Computed values

reaction Ru(tmm)(CO)2* → Ru(tmm)(CO)* + CO* on Ru/Si-terminated CsCl-type RuSi(110), tmm: trimethylenemethane / RPBE//rev-vdW-DF2 (remark: this method puts whole depositions too far uphill) / reaction energy with each species adsorbed separately -0.39 eV
surface reaction CH₂CHCO* + O* ⟶ CH₂CCO* + OH* on the Rh(111) slab / rev-vdW-DF2 (remark: not checked against measurements) / reaction energy with each species adsorbed separately 0.50 eV
SiHOH(a) → OH(a) + SiH(a) at the Si-terminated MoSi₂(112) surface, tetragonal polymorph / optB88-vdW//rev-vdW-DF2 (remark: not checked against measurements; the surface itself rearranges) / reaction energy with each species adsorbed separately -0.22 eV
otherwise hydrogen-covered silicon (001)-(2×1) surface, reaction SiH2Cl* → SiH* + HCl(g) (elimination from an adsorbed fragment; the group's Cl leaves with one of its own H atoms) at the two atoms of one dimer (Si-SiH2Cl and Si-H), 2.36 nm² cell / ωB97M-V//r2SCAN+rVV10 (remark: not checked against measurements) / reaction energy to the separated products 2.85 eV / energy of reaction to the adsorbed products (desorption not included) 2.66 eV / desorption energy of the gaseous product 0.19 eV